First-principles data

ScTiSbO6(0001) surface in P-31c, half a layer of Sc termination above 3 O, from the bulk band edges by HSE06 → EA 5.06 eV